Crystal	Symmetry	Case	Method	Remark	Result
Ta3SnS6	P63/mcm	-	DFT-r2SCAN	-	shear modulus 47 GPa; Young's modulus 115 GPa
LaCuSi	P63/mmc	-	DFT-PBEsol	-	shear modulus 46 GPa; Young's modulus 117 GPa
NiTeO4	P21/c	-	HSE06, on the structure from r2SCAN+U	-	electronic permittivity in HSE06 4.30
pyrochlore Ru2Lu2O7	-	-	DFT-r2SCAN	-	calculated least direct gap 0.33 eV
RaZrO3	Pm-3m	-	DFT-r2SCAN	-	density 7.93 g/cm³; energy above competing phases -53 meV/atom; cohesive energy 6.65 eV/atom
Al5Ta	P4/nmm	-	vdW-DF-cx	-	density 5.46 g/cm³; energy above competing phases 41 meV/atom; states at Fermi level 0.30 per eV per atom
PbHfB2O6	R-3	-	DFT-r2SCAN	-	energy of formation -2.73 eV/atom
Si2Se	Cmcm	-	Boltzmann equation in r2SCAN+rVV10	-	share of the lattice thermal conductivity that is tunnelling between modes at 300 K by the Boltzmann equation in r2SCAN 0.27 %; mean width of the phonons, as a share of their frequency, in r2SCAN with dispersion forces at 300 K 0.6 %
Ag2Mg4La	P42/mnm	(001)-oriented surface	DFT-r2SCAN	-	surface energy 0.97 J/m2
W6NdSe8	R-3	-	r2SCAN+rVV10	-	energy of formation -0.61 eV/atom
Al3Ba3Si2	P63/mmc	-	DFT-r2SCAN	-	shear modulus 31 GPa; Young's modulus 75 GPa
K3SbS3	P213	-	r2SCAN+rVV10	-	lowest optical vibration at Γ 46 cm⁻¹; highest vibration at Γ, with the longitudinal shift 346 cm⁻¹; mean frequency of the polar vibrations 106 cm⁻¹
double perovskite YBa2SbO6	Fm-3m	-	PBEsol, on the structure from HSE06, of the electrons alone, at long wavelengths	-	refractive index in PBEsol 2.078; birefringence in PBEsol 0.000
GeVO4	I41md	temperature: 300	DFT-r2SCAN	without scattering by spins	lattice thermal conductivity in its best direction at 300 K by the Boltzmann equation in r2SCAN 18.38 W/(m K); mean lattice thermal conductivity with one isotope of each element at 300 K by the Boltzmann equation in r2SCAN 16.34 W/(m K); lattice thermal conductivity along a at 300 K by the Boltzmann equation in r2SCAN 15.04 W/(m K); lattice thermal conductivity along b at 300 K by the Boltzmann equation in r2SCAN 15.04 W/(m K); lattice thermal conductivity along c at 300 K by the Boltzmann equation in r2SCAN 18.38 W/(m K)
Ta2ZnO6	Imm2	-	the Bethe-Salpeter equation (on r2SCAN's bands)	-	binding energy of the lowest singlet exciton by the Bethe-Salpeter equation 0.415 eV; height of the lowest singlet exciton above the lowest triplet 8.1 meV; best-polarised oscillator strength of the first bright exciton 0.5 per nm³; total oscillator strength of the first bright exciton 0.18 per nm³; separation of the lowest singlet from the first that isn't dark 0.000 meV; height of the first bright exciton above the lowest singlet 230 meV
Y5BS4	C2/m	-	time-dependent r2SCAN	-	main peak of electron energy loss by TDDFT 18.2 eV